| crystal | case | functional | remark | result |
|---|---|---|---|---|
| interphase-boundary diffusion of Cl along the coincidence-matched Mo(110)/Ti(0001) interface | 15:14 coincidence cell, rotation angle 0.4°, Ti strained by 1.4% and -0.6% | RPBE | the same calculation in r2SCAN missed its lab check; an idealized interface; metastable, as the host can rebuild around the defect; the defect probably lies lower away from the interface; not relaxed in its magnetic state; may depend on the cell's width; the interface's composition is only metastable; a lower structure of the clean boundary exists | migration barrier of the Cl interstitial or interstitialcy (along [-111]) 3.05 eV |
| Cl diffusion along the Σ13 (510)[001] symmetric tilt grain boundary in bcc Mo | - | GGA-PBEsol | the same calculation in r2SCAN missed its lab check; may depend on the cell's width | migration barrier of the Cl interstitial or interstitialcy (along [1-50]) 2.99 eV |